Compound & System & Method & Remark & Result \\
\hline
H-terminated Si(110) (apart from the reaction site) & those unreacted Si-H bonds that were held in place (7 per cell) around the step Cl* + H* → HCl(g) (at two bonded surface atoms (Ge-Cl and Ge-H)), simulation cell of 1.3 nm² & finite-field PBEsol & not checked against measurements; the product may have lower forms; each bond is taken as a local mode & post-reaction IR intensity summed over their stretching modes, with the field perpendicular to the surface 48 km/mol \\
OH-terminated amorphous SiO$_{2}$ (4.1 OH nm⁻²) & those unreacted O-H bonds that were held in place (3 per cell) around the step O-SiHCl2* + H2O → O-SiHCl(OH)* + HCl (earlier: SiHCl3 binds at O-H and loses Cl as HCl), simulation cell of 1.5 nm² & finite-field PBEsol & not checked against measurements; one small patch, and a learned potential made the glass; each bond is taken as a local mode & summed IR stretch intensity (before the step, E ⊥ surface) 58 km/mol \\
Ge(100)-(2×1) with the dangling bond of each dimer atom saturated by H & those unreacted Ge-H bonds that were held in place (3 per cell) around the step Ge-H* + Hf(NEtMe)4 → Ge-Hf(NEtMe)3* + HNEtMe, simulation cell of 1.3 nm² & finite-field PBEsol & not checked against measurements; each bond is taken as a local mode & summed IR stretch intensity (before the step, E ⊥ surface) 77 km/mol \\
(10-10) surface of AlN with one NH$_{2}$ group bonded to each outermost aluminum and one hydrogen atom to each outermost nitrogen & those unreacted N-H bonds that were held in place (3 per cell) around the step N-H* + N-Hf(NH2)3* → (N)2Hf(NH2)2* + NH3 (earlier: HfCl4 binds at N-H and loses Cl as HCl, then NH3 replaces the grafted group's Cl with NH2, releasing HCl (three times)), simulation cell of 0.9 nm² & finite-field PBEsol & not checked against measurements; another conformer than in r2SCAN+rVV10; each bond is taken as a local mode & summed IR stretch intensity (before the step, E ⊥ surface) 100 km/mol \\
(10-10) surface of β-Si$_{3}$N$_{4}$ bearing 4.5 NH$_{2}$ and 4.5 NH per square nanometer & those unreacted N-H bonds that were held in place (14 per cell) around the step N-H* + SiMe3(NMe2) → N-SiMe3* + HNMe2, simulation cell of 1.3 nm² & finite-field PBEsol & not checked against measurements; each bond is taken as a local mode & summed IR stretch intensity (before the step, E ⊥ surface) 24 km/mol \\